strontium gold silicide (Sr3Au4Si2) in C2/m, #12 | r²SCAN | electronic density of states at the Fermi level N(E_F) 0.42 per eV per atom
intermetallic YMgSn in P-62m, #189 | r²SCAN | electronic density of states at the Fermi level N(E_F) 0.46 per eV per atom
intermetallic MnIrPt14 in Amm2, #38 | r²SCAN | electronic density of states at the Fermi level N(E_F) 1.51 per eV per atom
Ti5TaIr2 in P-4m2 | r²SCAN | electronic density of states at the Fermi level N(E_F) 0.86 per eV per atom
ordered W2.5Mo0.5Cr2 in P4/mmm, #123 | r²SCAN | electronic density of states at the Fermi level N(E_F) 0.48 per eV per atom
intermetallic Zr3VCo8 in R3m, #160 | r²SCAN | electronic density of states at the Fermi level N(E_F) 0.95 per eV per atom
gadolinium nickel silicide (Gd3NiSi2) in Pnma, #62 | r²SCAN | electronic density of states at the Fermi level N(E_F) 0.45 per eV per atom
intermetallic Pd3CuAu12 in P4/mmm, #123 | r²SCAN | electronic density of states at the Fermi level N(E_F) 0.35 per eV per atom
intermetallic LaNi3Cu2 in P6/mmm, #191 | r²SCAN | electronic density of states at the Fermi level N(E_F) 0.56 per eV per atom
sodium titanium selenide (NaTiSe2) in R-3m, #166 | r²SCAN | electronic density of states at the Fermi level N(E_F) 0.29 per eV per atom
intermetallic Fe3Co4Ga in P4/mmm, #123 | r²SCAN | electronic density of states at the Fermi level N(E_F) 0.17 per eV per atom
intermetallic Y3RhAg2 in Cmmm, #65 | r²SCAN | electronic density of states at the Fermi level N(E_F) 0.64 per eV per atom
intermetallic La4Cu2Sn5 in C2/m, #12 | r²SCAN | electronic density of states at the Fermi level N(E_F) 0.36 per eV per atom
Pd2Pt9Ag in P4/mmm | r²SCAN | electronic density of states at the Fermi level N(E_F) 1.41 per eV per atom
intermetallic MgCrRh4In2 in P4/mmm, #123 | r²SCAN | electronic density of states at the Fermi level N(E_F) 0.63 per eV per atom
Ta4V2Si5 in Ibam | r²SCAN | electronic density of states at the Fermi level N(E_F) 0.54 per eV per atom
Sc5Se4Si in I4/m, #87 | r²SCAN | electronic density of states at the Fermi level N(E_F) 0.48 per eV per atom
Ti4Co3Rh in R-3m | r²SCAN | electronic density of states at the Fermi level N(E_F) 0.69 per eV per atom
V4W3Ru in Pmmm | r²SCAN | electronic density of states at the Fermi level N(E_F) 0.43 per eV per atom
intermetallic La2AgGa in P4/mmm, #123 | r²SCAN | electronic density of states at the Fermi level N(E_F) 0.61 per eV per atom
intermetallic Sc4CoAu in C2/c, #15 | r²SCAN | electronic density of states at the Fermi level N(E_F) 0.87 per eV per atom
La2MgNi3Sn4 in P-4m2 | r²SCAN | electronic density of states at the Fermi level N(E_F) 0.46 per eV per atom
As2BiTe3Y6 in C2/m, #12 | r²SCAN+rVV10 | electronic density of states at the Fermi level N(E_F) 0.33 per eV per atom
ScTi4Zn5 in P4/mmm | r²SCAN | electronic density of states at the Fermi level N(E_F) 0.36 per eV per atom
rhodium phosphide (RhP2) in Pnnm, #58 | r²SCAN | electronic density of states at the Fermi level N(E_F) 0.29 per eV per atom
platinum boride (Pt2B) in P6_3/mmc, #194 | r²SCAN | electronic density of states at the Fermi level N(E_F) 0.60 per eV per atom
MgNi5Al4 in P4/mmm | r²SCAN | electronic density of states at the Fermi level N(E_F) 0.46 per eV per atom
intermetallic Nb2Ni9Au in P4/mmm, #123 | r²SCAN | electronic density of states at the Fermi level N(E_F) 0.27 per eV per atom
Zr2TiAl in Fm-3m | r²SCAN | electronic density of states at the Fermi level N(E_F) 0.76 per eV per atom
niobium molybdenum silicide (Nb3Mo3Si2) in R32, #155 | r²SCAN | electronic density of states at the Fermi level N(E_F) 0.35 per eV per atom
YNiCuSn in F-43m | r²SCAN | electronic density of states at the Fermi level N(E_F) 0.39 per eV per atom
strontium rhodium zinc germanide (Sr2RhZn3Ge4) in P-4m2, #115 | r²SCAN | electronic density of states at the Fermi level N(E_F) 0.46 per eV per atom